With DD-r2SCAN, we obtain for Fe at the Ga position in IGZO (P2/m) (with its cations ordered, in its lowest form at each charge) (remark: not checked against measurements) a defect relaxation volume in charge state +1 at E_F = E_VBM of 0.9 Å3 and a trace of the relaxation volume tensor for q = +1, E_F at the CBM of 4.6 Å3. Calculations on the band of the O-H stretch of hydrogen-bonded OH bonded to two Al and Hf (2 modes per cell) at the reacting site before the step O-H* + O-HfCl3* → (O)2HfCl2* + HCl (earlier: HfCl4 binds at O-H and loses Cl as HCl) on hydroxylated α-Al2O3(0001) surface with 15.3 bridging OH groups per nm² (1.4 nm² cell) with DFT (PBEsol) (remark: such values missed their lab check in r2SCAN+rVV10) yield a harmonic freq. (intensity-weighted avg.) of 3169 1/cm. With rev-vdW-DF2, we obtain for Co(tmeda)(C2H5)Cl adsorbed on Co(0001) (tmeda: tetramethylethylenediamine) (remark: this method missed its lab check; some starts fell apart, so it may be short-lived) a ΔE_f (vs. Co(s), CH4(g), NH3(g), HCl(g), H2(g)) of 5.34 eV. Calculations on Ti_Ta in a-Ta50C25N25 (mean over sites) with r2SCAN meta-GGA (remark: not checked against measurements; a learned potential made the glass) yield a substitutional formation energy referenced to bulk Ti and bulk Ta of -0.85 eV. Calculations on an M-phase (P21/c) ZrO2 (-101) film with 8 layers of metal ions and vacuum on both sides (with 1 × (O replaced by 2 Cl) on each face per 35 Å² cell) with r2SCAN+rVV10 (remark: not checked against measurements) yield an average bond length in cation layer 1 from the surface (averaged over both surfaces) of 2.193 Å, an average bond length in cation layer 2 from the surface (averaged over both surfaces) of 2.143 Å, an average bond length in cation layer 3 from the surface (averaged over both surfaces) of 2.144 Å and an average bond length in cation layer 4 from the surface (averaged over both surfaces) of 2.143 Å. Calculations on HBr on a-Si3N4 with 4.3 NH2 and 4.3 NH per nm² (coverage 0.86 per nm², intact) with r2SCAN+rVV10 (remark: one small patch, and a learned potential made the glass; the surface is metastable, as it has a lower form; at best metastable, as a reacted form is lower in r2SCAN+rVV10) yield a shortest nonbonded Br···N distance between adsorbate Br and surface N of 2.98 Å and a largest Δd(Br-H) on adsorption of 0.015 Å. Calculations on HfCl4 adsorbed on a full inhibitor layer of N,N-dimethylaniline (bound by PhNMe2 → C8H10N* + ½ H2; 1.9 per nm²), less one molecule per cell, on bare Ru(0001) (1.57 nm² cell, gas at 10 Pa) with transition-state theory on rev-vdW-DF2//r2SCAN+rVV10 (remark: not checked against measurements; with estimated vibrations) yield a log₁₀ of the equilibrium fractional surface coverage of the undissociated molecule at 250 °C, reactions excluded of 0.0. Calculations on the gas-phase dissociative electron attachment e⁻ + BMe2F → BMeF + CH3⁻ with PBE0-D3(BJ)//ωB97X-D3(BJ) (remark: not checked against measurements) yield a thermochemical threshold E_th(0 K) of 4.48 eV.